DFT results

Within HSE06, the neutral rhodium vacancy (VRh) in CaRhN [P42/mmc, tetragonal] (24-atom simulation cell) is found to have a DOS within ~0.4 eV of EF of 0.337 states/eV per atom.

Substitutional tellurium on the sulfur site (TeS) (site 3 of 5) in MgZn7S5Se3 [Cm, monoclinic] (1 of 10 replaced) was studied in r2SCAN, where its ΔE_sub equals 1.18 eV.

The neutral titanium vacancy (Vac_Ti) (site 2 of 2) in Ti2VMo5N4 [Pmm2, orthorhombic] (24-atom simulation cell) was studied in OFR2, where its DOS within ~0.4 eV of EF equals 0.603 states/eV per atom.

Ti6Ga2O [Fm-3m] was studied in HSE06, where its calculated minimum direct band gap equals 0.453 eV.

Ru5AuGa6 (001) [Immm, orthorhombic] (6.4 Å thin film) was studied in optB88-vdW (remark: doubtful: it includes the strain energy of another functional's geometry), where its surface formation energy equals 1.70 J/m2.

Ga2BP2Sb [F222, orthorhombic] was studied in r2SCAN, where its volume equals 19.5 Å^3/atom.

TaWMo3S10 [Cm, monoclinic] was studied in r2SCAN+D3(BJ), where its mean layer spacing equals 6.053 angstrom.

PdAg4Sn (010) [C2/m, monoclinic] (6.4 Å thin film) was studied in r2SCAN, where its WF equals 4.35 eV.